At the DFT (r2SCAN) level, hexagonal cesium tantalum selenide (CsTaSe3) (space group P63mc) shows a mean atomic volume of 31.6 Å^3/atom.
At the DFT-PBE level, FeOs2Be3 (space group P63/mmc) shows a mean atomic volume of 10.1 Å^3/atom.
At the DFT-PBE level, orthorhombic lithium tantalum tungsten oxide (LiTaWO6) (space group Ima2) shows a theoretical smallest direct band-gap energy Eg,dir of 3.23 eV.
According to DFT-PBE, tetragonal europium rhodium boride (EuRhB) (space group I4/mmm) has a maximum magnetic moment on an individual atom of 6.74 μ_B, a saturation magnetic polarisation Js of 0.00 T, a magnitude of the spin polarization at the Fermi level of 0.0 % and an energy of the lowest non-ferromagnetic order relative to the ferromagnetic state of -3 meV per magnetic atom.
According to DFT (r2SCAN), KCo2S3 (space group Cmcm) has a ρ of 3.17 g cm⁻³, an E_hull (compound itself excluded from the hull) of 62 meV atom⁻¹, an E_coh per atom of 3.89 eV atom⁻¹ and a Fermi-level density of states of 0.19 per eV per atom.
At the DFT (r2SCAN) level, cubic lithium manganese nitride (LiMnN) (space group F-43m) shows a heat of formation of -0.48 eV atom⁻¹.
According to DFT-PBE, tetragonal Co3Ru6Ga7 intermetallic (space group P4/mmm) has a mean atomic volume of 13.3 Å^3/atom.
According to DFT-PBE, tetragonal gadolinium palladium nitride (GdPdN) (space group P4/nmm) has a mean atomic volume of 15.8 Å^3/atom.
According to DFT (r2SCAN), monoclinic thallium chromium vanadium chloride (Tl2CrVCl6) (space group C2/m) has a theoretical bandgap of 1.23 eV.
According to r²SCAN with independent particles and HSE06's gap, wurtzite MgS (space group P63mc) (gap: HSE06, wavelength: 589, thickness: 500) has an ε∞ (IPA) of 3.87. Measurements on MgS (rock salt, Fm-3m) find an electronic permittivity of 5.1.
At the r²SCAN+rVV10 level, orthorhombic barium copper zinc selenide (Ba2Cu2ZnSe4) (space group Fddd) shows a magnetization M of 0.00 Bohr magnetons per atom.
At the DFT (r2SCAN) level, tetragonal CaSO4 (space group I41/a) shows a magnetization M of 0.00 Bohr magnetons per atom.